First-principles data

In2GaPAs2 in Imm2, no. 44
functional: PBE
lowest ω_opt(Γ) (< 0 if imaginary): 50.02 cm^-1

Na-Mg-Sn compound Na2MgSn in P63/mmc, no. 194, +2% strain along [0001], no Poisson relaxation
functional: PBEsol
lowest ω_opt(Γ) (< 0 if imaginary): 47.61 cm^-1